Calculated properties

Calculations on the gas-phase dissociation Pd(MeCp)(allyl)⁺ → Pd(MeCp) + allyl⁺ with ωB97M-V//ωB97X-D3(BJ) (remark: not checked against measurements; far from the other functionals) yield a fragmentation energy at 0 K of 4.14 eV. Calculations on a C–Al defect pair (C_O–Al_Zr) in monoclinic zirconia (space group P2₁/c, monoclinic) (in its lowest form at each charge) with HSE (remark: not checked against measurements) yield a ΔEf (q = +3, EF = E_VBM) at a hydrostatic volume change ΔV/V0 = -1.5% of 43 meV, a ΔEf (q = +3, EF = E_VBM) at a hydrostatic volume change ΔV/V0 = +1.5% of -111 meV, an E_form(ε_biax = -2%) − E_form(ε_biax = 0), (001) plane, q = +3, EF = EV of -29 meV, an E_form(ε_biax = +2%) − E_form(ε_biax = 0), (001) plane, q = +3, EF = EV of -212 meV, a change in defect formation energy at -1% strain under uniaxial stress along [100], charge state +3, Fermi level at the VBM of -20 meV and a change in defect formation energy at +1% strain under uniaxial stress along [100], charge state +3, Fermi level at the VBM of -18 meV.